DFT results

## interface of In$_{0.125}$Ga$_{0.875}$Sb with AlSb on InAs(001)
HSE06 with spin–orbit coupling results
barrier height for electrons going from In$_{0.125}$Ga$_{0.875}$Sb to AlSb: 0.462 eV
barrier height for holes going from In$_{0.125}$Ga$_{0.875}$Sb to AlSb: 0.489 eV
calculated energy gap of In$_{0.125}$Ga$_{0.875}$Sb: 0.468 eV
calculated energy gap of AlSb: 1.42 eV